Simulation summary

r2SCAN+U run on FNa₂O₂Ti (space group C2/m, #12) finished: minimum titanium–oxygen bond distance d_min = 2.03 Å, minimum sodium–fluorine bond distance d_min = 2.26 Å, minimum sodium–oxygen bond distance d_min = 2.40 Å
r2SCAN+rVV10 run on CuMnTe₃ (space group P1̄, #2) finished: minimum copper–tellurium bond distance d_min = 2.51 Å, minimum manganese–tellurium bond distance d_min = 2.71 Å